Ir(111)-(2×2)-O (θ = 1/4, fcc sites), surface Ir atom (bonded to 9 Ir, and to N of the adsorbate; 1.1 Å below the adsorbate-free surface's top heavy atom) beside reacted N2O (split into N2 (on Ir) and O (on Ir)), at a coverage of 0.98/nm²; PBEsol ΔSCF on r2SCAN+rVV10 geometries (remark: other products may be lower); core-level Ir 4f7/2 binding energy (from the Fermi level, calibrated to one measured line) 60.73 eV; core-level Ir 4f7/2 binding-energy shift (relative to the substrate's own line) -0.08 eV